{"formula": "Si3GeSn2", "sg": "Imm2, No. 44", "case": "under biaxial strain of +1% in the (001) plane", "xc": "RPBE", "remark": "doubtful", "density of states within about 0.2 eV of the Fermi energy [states/eV per atom]": 0.053}
{"formula": "rock-salt CrN", "sg": "Fm-3m", "xc": "LDA", "remark": "not the ground state", "total magnetic moment per atom [μB/atom]": 0.71}